CdSbO$_2$Cl [C2/m] | r2SCAN+D3(BJ)-ATM | formation energy -1.3 eV/atom
Sc$_2$InGa$_2$N$_5$ [C2/m] | DFT (PBEsol) | a 9.742 angstrom | length of lattice vector b 4.483 angstrom | unit-cell parameter c 6.936 angstrom | ρ 6.364 g/cm3 | average nearest-neighbor distance ⟨d$_{NN}$⟩ 2.119 angstrom
In$_3$Se$_2$S [P3m1], at 6 GPa | HSE06+D3 | calculated smallest direct gap 1.536 eV
Cd3STe2 [Imm2], -3% biaxial strain in the (001) plane | r2SCAN+rVV10 | atomic volume 31 Å^3/atom
Mn$_2$CuCd [F$\bar{4}$3m] | DFT (PBEsol) | formation energy 0.3 eV/atom
Fe6SnSi [P4/mmm], +3.6% uniaxial strain along [110], other dimensions held | DFT (PBEsol) | average nearest-neighbor distance ⟨d$_{NN}$⟩ 2.483 angstrom | minimum first-shell distance around Fe 2.443 angstrom | longest center-to-vertex distance in the Fe coordination polyhedron 3.023 angstrom
tetragonal yttrium niobate [I4$_1$/a], +1% (001) biaxial strain | r2SCAN meta-GGA | effective mass of electrons 2.20 m₀
Zr$_3$Hf$_2$S$_7$Se$_3$ [P3m1] | DFT-LDA (remark: doubtful: it includes the strain energy of another functional's geometry) | formation energy -1.6 eV/atom
CaBeSe$_2$ [I$\bar{4}$2d] | BEEF-vdW | formation energy -1.2 eV/atom
CaB6 [Pm-3m] | r2SCAN meta-GGA | a 4.137 angstrom | ρ 2.461 g/cm3 | average nearest-neighbor distance ⟨d$_{NN}$⟩ 1.867 angstrom [expt.: a = 4.145 Å (cubic), density = 2.45 g/cm³]
CH$_2$ClI [Pna2$_1$] | PET-MAD-S 1.6+D3(BJ) (machine-learned potential) (remark: without LO-TO splitting) | ω$_{max}$(Γ) 3200 cm^-1
Co$_5$Ag$_3$ [Pmm2] | r2SCAN meta-GGA (remark: doubtful: it includes the strain energy of another functional's geometry) | formation energy 0.4 eV/atom
PbMg$_2$ZnTe$_4$ [Pmm2], constrained to the HgMg$_2$ZnTe$_4$ lattice | DD-PBE0 | calculated band-gap energy 1.4 eV
nitrogen [P6$_3$/mmc] | r2SCAN+D3(BJ) (remark: doubtful: two programs disagree under rev-vdW-DF2) | atomic volume 20 Å^3/atom
C$_8$H$_{32}$N$_4$O$_{16}$P$_4$ [I$\bar{4}$], at 4 GPa | SevenNet-l3i5+D3(BJ) (machine-learned potential) (remark: without LO-TO splitting) | ω$_{max}$(Γ) 3274 cm^-1
2H-YCuO2 [P63/mmc], -3% biaxial strain in the (0001) plane | r2SCAN meta-GGA (remark: doubtful) | harmonic average of the effective mass of holes over crystal directions 4.887 m₀